Computed values

LaPrCF (R3m) by SevenNet-l3i5 (machine-learned potential) → wavenumber of the lowest-lying optical phonon at the Brillouin zone centre (negative if imaginary) 68.09 cm⁻¹